At the r²SCAN+rVV10//rev-vdW-DF2 level, CHOH* → HCO* + H* on Ni/Si-terminated NiSi(111) (remark: the same calculation in rev-vdW-DF2 missed its lab check) shows a forward barrier E_a,fwd, referenced to the adsorbed reactant of 0.51 eV.
At the r²SCAN ΔSCF level, an interstitial copper atom paired with a nitrogen-on-oxygen substitution in α-quartz SiO₂ (charge 0, atom: Cu with 1 N at 1.84 Å and 1 O at 1.91 Å, part of the defect) (remark: such values missed their lab check, which had only other elements) shows a ΔE_B(Cu 2p) relative to Cu_i (q = +1) of -1.24 eV, an initial-state component of the Cu 2p XPS chemical shift, referenced to the copper interstitial in the +1 charge state of -0.82 eV and a Cu 2p XPS shift due to final-state effects (referenced to interstitial copper in the +1 charge state) of -0.42 eV.
According to optB88-vdW//rev-vdW-DF2, CuI (P63mc) (remark: not checked against measurements) has an enthalpy of formation (from solid Cu and I₂ gas) of -0.37 eV atom⁻¹.
According to PBEsol (partly with r²SCAN force constants) + T-matrix and Boltzmann transport, an oxygen-on-carbon substitution in 4H-SiC (P6₃mc, hexagonal) (4H polytype, off-center O on the hexagonal C site, neutral charge state, defect concentration 1×10²⁰ cm⁻³) (remark: the same calculation in r2SCAN missed its lab check; from a small supercell, whose images affect the defect strongly) has a phonon thermal conductivity normal to the c-axis at 300 K of 161 W/(m·K) and a phonon thermal conductivity parallel to the c-axis at T = 300 K of 152 W/(m·K).
At the rev-vdW-DF2 level, substrate-free 1L h-BN with one adsorbed Cu atom (remark: such values missed their lab check) shows a (+/0) charge transition level above the VBM of 0.40 eV, a vacuum-referenced (+1/0) charge transition level of -5.57 eV, an acceptor ionization energy (0/-) of 3.49 eV and a vacuum-referenced (0/-1) charge transition level of -2.49 eV.
According to optB88-vdW//rev-vdW-DF2, the reaction Pt(CH3)3Cp(g) + 2 H2(g) → Pt(s) + CpH(g) + 3 CH4(g) (remark: this method missed its lab check, putting depositions too far uphill) has an electronic contribution to the reaction energy of -3.33 eV, a ΔG_rxn (200 °C, each gas at 1 bar) of -3.71 eV, a ΔG_rxn (300 °C, each gas at 1 bar) of -3.83 eV and a ΔG_rxn (400 °C, each gas at 1 bar) of -3.94 eV.
According to GGA-PBEsol, polar o-phase (Pca21) Hf₀.₅Zr₀.₅O₂ containing uncompensated O vacancies at a site concentration of 3.12% ((111) film with ε_xx = ε_yy = +2% in the film plane, one quasirandom Hf₁₆Zr₁₆O₆₂ supercell, monodomain, index 1 for the long axis, index 3 for the polarization direction relative to fluorite) (remark: not checked against measurements) has a piezoelectric stress coefficient e33 of -1.68 C m⁻², a piezoelectric stress coefficient e31 of -2.03 C m⁻², a piezoelectric stress coefficient e32 of -1.68 C m⁻², a piezoelectric stress coefficient e15 of -0.35 C m⁻² and a piezoelectric stress coefficient e24 of 0.74 C m⁻².
At the r²SCAN level, V substituting for Mo at the unstable stacking fault for 1/2[111̄] slip on (112) in Mo (Im3̄m, cubic) (remark: not checked against measurements) shows a ΔE_seg (site adjacent to the fault plane, nearest position, negative = segregation favored) of 0.117 eV and a minimum segregation energy among sites near the fault, negative if attractive of 0.070 eV.
At the rev-vdW-DF2 on r²SCAN+rVV10 geometries level, single Sb atom on free-standing ML 1H-MoS₂ with an in-plane S divacancy, both vacancies in the top face at adjacent sites (remark: the same calculation in r2SCAN+rVV10 missed its lab check) shows an E_sheet + E_free atom − E_sheet+atom at the most stable site of 3.38 eV, a transition-state energy relative to the isolated atom, for passage through the sheet of 2.91 eV, an energy change from an adatom on the pristine sheet to the most stable site of -2.89 eV and an energy change from an adatom on the pristine sheet to the transition state for crossing the sheet of 3.40 eV.
According to r²SCAN, an O atom (bonded to 2 In and 2 Zn; 3.84 Å from the defect) at an O vacancy holding two H (charge +2; as one H on metal and a hydroxyl; the missing O was bonded to 2 Ga and 1 Zn; nearest metals Ga at 1.9 Å, Ga at 1.9 Å, Zn at 2.6 Å, In at 3.6 Å and Ga at 3.8 Å) in InGaZnO₄ in a low-density amorphous state at 5.24 g/cm³ (remark: not checked against measurements; a learned potential made the glass; without the cell's charged background, about 0.2 eV higher per unit of positive charge; with the core hole its sign may differ) has a ΔE_B(O 1s, initial state) with respect to the pristine-film O average of -0.23 eV and an initial-state chemical shift of the O 1s XPS binding energy from the same atom's defect-free value of -0.02 eV.
At the GGA-PBEsol level, RuAl (Pm-3m) (in shear on (110) along [1-10], other stresses relaxed) (remark: not checked against measurements) shows a shear strain (engineering) at peak stress of 22.3 %.
According to ωB97X-D3(BJ), gaseous BaI2 (name: barium diiodide) has a Ba–I distance (center to ligand) of 3.034 Å and an I-Ba-I bond angle of 136 °.
According to rev-vdW-DF2//r²SCAN+rVV10, the reaction Zn* + F* + CH4(g) → Zn(CH3)* + HF(g) at a top Zn atom (originally bonded to 4 F and 1 O) on F-terminated wurtzite ZnO(101̄0) with 11.9 F/nm² (simulation cell with a 1.34 nm² cross-section parallel to the surface) (remark: not checked against measurements; the surface is metastable, as it has a lower form) has a reaction energy ΔE for taking up the ligand of 1.27 eV.
At the CCSD(T)//PBE0-D3(BJ) level, the gas-phase reaction BH2F → BHF + H (remark: not checked against measurements) shows a reaction enthalpy for bond cleavage at 298 K of 438.0 kJ/mol.
At the LAK on r²SCAN geometries level, an In atom (bonded to 5 O; to 6 O without the defect; 3.95 Å from the defect) at an O vacancy (charge +2; the missing O was bonded to 1 In, 1 Ga and 2 Zn; nearest metals Zn at 2.4 Å, In at 2.4 Å, Zn at 2.6 Å, Ga at 2.8 Å and Ga at 3.6 Å) in amorphous mixed oxide of indium, gallium and zinc in the atomic proportions 1:1:2 (remark: such values missed their lab check, which had only other elements; a learned potential made the glass; includes a lasting rearrangement of the glass) shows a nuclear quadrupole interaction constant C_Q(¹¹⁵In) of -192 MHz.
According to r²SCAN, an O atom (bonded to 1 In and 2 Zn at 1.92 to 2.09 Å) in amorphous mixed oxide of indium, gallium and zinc in the atomic proportions 5:1:6 (quenched sample no. 1, free of defects) (remark: such values missed their lab check; a learned potential made the glass) has a C_Q (e²qQ/h) of ¹⁷O of 3.98 MHz and an electric field gradient asymmetry parameter of 0.62.